ωB97X-D3(BJ) gives the gas-phase ligand exchange Ga(CH3)3 + GeH4 → GaH(CH3)2 + GeH3CH3 an entropy of reaction at 298 K and 1 bar of 12.7 J/(mol K) and a zero-point energy correction to the reaction enthalpy of 2.5 kJ mol⁻¹. ωB97X-D3(BJ) predicts that the reaction of GeCl₃NH₂ with NH₃ to form GeCl₂(NH₂)₂ and HCl in the gas phase has an entropy of reaction at 298 K and 1 bar of -7.5 J/(mol K) and a zero-point energy correction to the reaction enthalpy of -6.5 kJ mol⁻¹. ωB97X-D3(BJ) gives the gas-phase protolysis Ni(EtCp)2 + CH3OH → Ni(CH3O)(EtCp) + EtCpH (EtCpH: 1-ethylcyclopentadiene) an entropy of reaction at 298 K and 1 bar of 36.9 J/(mol K) and a zero-point energy correction to the reaction enthalpy of -1.2 kJ mol⁻¹. ωB97X-D3(BJ) gives the gas-phase ligand exchange WO2Cl2 + Al(C2H5)3 → WO2(C2H5)Cl + Al(C2H5)2Cl an entropy of reaction at 298 K and 1 bar of 12.0 J/(mol K) and a zero-point energy correction to the reaction enthalpy of 2.1 kJ mol⁻¹. ωB97X-D3(BJ) gives the gas-phase addition MoO2(acac)2 + BCl3 → MoO(BCl2O)(acac)2Cl (acac: acetylacetonate) an entropy of reaction at 298 K and 1 bar of -185.7 J/(mol K) and a zero-point energy correction to the reaction enthalpy of 7.3 kJ mol⁻¹. ωB97X-D3(BJ) gives the gas-phase abstraction Pt(CH3COCHCOCH3)2 + O → Pt(CH₃C(O)CHC(CH₂)O)(CH3COCHCOCH3) + OH (acac: acetylacetonate) an entropy of reaction at 298 K and 1 bar of 30.9 J/(mol K) and a zero-point energy correction to the reaction enthalpy of -13.0 kJ mol⁻¹. ωB97X-D3(BJ) gives the silylation channel of the gas-phase MoF₅ + Si₂H₆ reaction leading to Mo(SiH₃)F₄ + SiH₃F an entropy of reaction at 298 K and 1 bar of 3.9 J/(mol K). ωB97X-D3(BJ) gives the gas-phase ligand exchange Sc(C2H5)2Br + Zn(C2H5)2 → Sc(C2H5)3 + Zn(C2H5)Br an entropy of reaction at 298 K and 1 bar of -1.4 J/(mol K) and a zero-point energy correction to the reaction enthalpy of -3.6 kJ mol⁻¹.